[r2SCAN] ZrPd5Pt2 (Pbam): field gradient Vzz (Pt) = -6.90 ×10²¹ V/m², field gradient's asymmetry (Pt) = 0.78
[r2SCAN] CaOs2P2 (I4/mmm): field gradient Vzz (Os) = 12.2 ×10²¹ V/m², field gradient's asymmetry (Os) = 0.00
[r2SCAN] Mg8Ir2Sn (Immm): field gradient Vzz (Ir) = -9.82 ×10²¹ V/m², field gradient's asymmetry (Ir) = 0.26, quadrupole coupling size (Ir) = 194 MHz, highest NQR line (Ir) = 97.9 MHz
[r2SCAN] Ir2PtZn6 (P6/mmm): field gradient Vzz (Ir) = -28.3 ×10²¹ V/m², field gradient's asymmetry (Ir) = 0.00, quadrupole coupling size (Ir) = 559 MHz, highest NQR line (Ir) = 279 MHz, field gradient Vzz (Pt) = -23.3 ×10²¹ V/m², field gradient's asymmetry (Pt) = 0.00
[r2SCAN] Ca3AgAu4 (P4/mmm): field gradient Vzz (Au) = 10.9 ×10²¹ V/m², field gradient's asymmetry (Au) = 0.94, quadrupole coupling size (Au) = 145 MHz, highest NQR line (Au) = 82.3 MHz
[r2SCAN] CaPt2Au4 (I4/mmm): field gradient Vzz (Pt) = -12.1 ×10²¹ V/m², field gradient's asymmetry (Pt) = 0.00
[r2SCAN] Ni7Ir2Cu2 (P-1): field gradient Vzz (Ir) = 1.88 ×10²¹ V/m², field gradient's asymmetry (Ir) = 0.02, quadrupole coupling size (Ir) = 37.1 MHz, highest NQR line (Ir) = 18.5 MHz
[r2SCAN] Hf2WAu (P4/mmm): field gradient Vzz (Au) = -22.5 ×10²¹ V/m², field gradient's asymmetry (Au) = 0.00, quadrupole coupling size (Au) = 298 MHz, highest NQR line (Au) = 149 MHz
[r2SCAN] VIrGa (Cmcm): field gradient Vzz (Ir) = -5.06 ×10²¹ V/m², field gradient's asymmetry (Ir) = 0.49
[r2SCAN+U+rVV10] KHgCrCl6 (P-31c): field gradient Vzz (Hg) = 6.29 ×10²¹ V/m², field gradient's asymmetry (Hg) = 0.01
[r2SCAN] Nb2NiOsSn2 (I-42d): field gradient Vzz (Os) = 3.18 ×10²¹ V/m², field gradient's asymmetry (Os) = 0.00, quadrupole coupling size (Os) = 66.0 MHz, highest NQR line (Os) = 33.0 MHz
[r2SCAN] LaPtSi3 (I4mm): field gradient Vzz (Pt) = -3.28 ×10²¹ V/m², field gradient's asymmetry (Pt) = 0.00
[r2SCAN] UPt (Cmcm): field gradient Vzz (Pt) = 12.9 ×10²¹ V/m², field gradient's asymmetry (Pt) = 0.03
[r2SCAN] Ca2CoIr2 (Immm): field gradient Vzz (Ir) = 17.4 ×10²¹ V/m², field gradient's asymmetry (Ir) = 0.25, quadrupole coupling size (Ir) = 343 MHz, highest NQR line (Ir) = 173 MHz
[r2SCAN] Zr2TiNiIr2Al3 (Amm2): field gradient Vzz (Ir) = 42.0 ×10²¹ V/m², field gradient's asymmetry (Ir) = 0.20, quadrupole coupling size (Ir) = 829 MHz, highest NQR line (Ir) = 417 MHz
[r2SCAN+U] AcCoIrO6 (P312): field gradient Vzz (Ir) = 9.94 ×10²¹ V/m², field gradient's asymmetry (Ir) = 0.00, quadrupole coupling size (Ir) = 196 MHz, highest NQR line (Ir) = 98.0 MHz